Calculated properties

tetragonal SrTiO₃(001) exposing a bare TiO₂ surface plane, etch step NF3(g) → F (on 1 Ti) + NF2 (on 1 Ti), where the NF2 is held only through its F, with no bond from its N to the surface (NF3 breaking its N-F bond), 1.21 nm² surface cell by transition-state theory on r²SCAN+rVV10 (remark: not checked against measurements) -> log10(rate/s⁻¹) per free site, from the gas at 1 Torr and 25 °C 3.4, log10(rate/s⁻¹) per free site, from the gas at 1 Torr and 250 °C 3.1, log10(rate/s⁻¹) per free site, from the gas at 1 Torr and 600 °C 3.1, log10 of the rate constant (s⁻¹) from the adsorbed state at 25 °C 7.5, log10 of the rate constant (s⁻¹) from the adsorbed state at 250 °C 10.1, log10 of the rate constant (s⁻¹) from the adsorbed state at 600 °C 11.5